formula	space group	case	theory	result	measured
ordered Mg0.25Zn0.75S	Pmn2_1	-	DFT-r2SCAN	crystal density 3.56 g/cc; decomposition energy ΔE_d (compound minus competing phases) 15 meV per atom; E_coh 3.37 eV atom⁻¹	-
NiCu2Zn	P4/mmm	-	DFT-r2SCAN	crystal density 9.07 g/cc; decomposition energy ΔE_d (compound minus competing phases) 5 meV per atom; E_coh 3.59 eV atom⁻¹; electronic density of states at the Fermi level N(E_F) 0.25 per eV per atom	-
Ga3Ag5Mg2	C2/c	-	DFT-r2SCAN	crystal density 7.52 g/cc; decomposition energy ΔE_d (compound minus competing phases) 32 meV per atom; E_coh 2.70 eV atom⁻¹; electronic density of states at the Fermi level N(E_F) 0.26 per eV per atom	-
NbHfC	Pmn2_1	-	DFT-PBEsol	crystal density 10.56 g/cc; decomposition energy ΔE_d (compound minus competing phases) 87 meV per atom; electronic density of states at the Fermi level N(E_F) 0.42 per eV per atom	-
LaCa2GeN	P4/mmm	-	DFT-r2SCAN	crystal density 4.40 g/cc; decomposition energy ΔE_d (compound minus competing phases) -26 meV per atom; E_coh 4.43 eV atom⁻¹; electronic density of states at the Fermi level N(E_F) 0.02 per eV per atom	-
NiBe8Zn7S16	P1	without spin polarization	DFT-r2SCAN	crystal density 3.40 g/cc; E_coh 3.86 eV atom⁻¹; electronic density of states at the Fermi level N(E_F) 0.505 per eV per atom	-
SnNb2	I4/mmm	-	DFT-r2SCAN	crystal density 8.81 g/cc; decomposition energy ΔE_d (compound minus competing phases) 16 meV per atom; E_coh 5.57 eV atom⁻¹; electronic density of states at the Fermi level N(E_F) 0.42 per eV per atom	-
Sn2Gd2O7	Fd-3m	-	DFT-r2SCAN	crystal density 7.67 g/cc; decomposition energy ΔE_d (compound minus competing phases) -91 meV per atom; E_coh 5.93 eV atom⁻¹	-
ordered MoSe0.5S1.5	P-6m2	-	r2SCAN+rVV10	crystal density 5.44 g/cc; decomposition energy ΔE_d (compound minus competing phases) 9 meV per atom; E_coh 4.91 eV atom⁻¹	-
Ta16NiBa7O48	Cm	-	DFT-PBEsol	crystal density 7.12 g/cc; decomposition energy ΔE_d (compound minus competing phases) 51 meV per atom	-
ZrCuSiAs	P4/nmm	-	r2SCAN+rVV10	crystal density 6.68 g/cc; decomposition energy ΔE_d (compound minus competing phases) 4 meV per atom; E_coh 5.20 eV atom⁻¹; electronic density of states at the Fermi level N(E_F) 0.15 per eV per atom	-
Ti3N	R-3c	-	DFT-r2SCAN	crystal density 4.75 g/cc; decomposition energy ΔE_d (compound minus competing phases) 27 meV per atom; E_coh 5.78 eV atom⁻¹; electronic density of states at the Fermi level N(E_F) 0.75 per eV per atom	-
Pd2CaP2	I4/mmm	-	r2SCAN+rVV10	crystal density 6.35 g/cc; decomposition energy ΔE_d (compound minus competing phases) -13 meV per atom; E_coh 4.57 eV atom⁻¹; electronic density of states at the Fermi level N(E_F) 0.35 per eV per atom	-
PbAl11Mg17	Cm	-	DFT-r2SCAN	crystal density 2.60 g/cc; decomposition energy ΔE_d (compound minus competing phases) 30 meV per atom; E_coh 2.47 eV atom⁻¹; electronic density of states at the Fermi level N(E_F) 0.31 per eV per atom	-
monoclinic GeAs	-	-	rev-vdW-DF2	crystal density 5.17 g/cc; decomposition energy ΔE_d (compound minus competing phases) -9 meV per atom	density = 5.37 g/cm³ (SiAs type, directly measured density)
Hf4LiN5	I4/m	-	DFT-r2SCAN	crystal density 11.68 g/cc; decomposition energy ΔE_d (compound minus competing phases) -8 meV per atom; E_coh 6.95 eV atom⁻¹; electronic density of states at the Fermi level N(E_F) 0.19 per eV per atom	-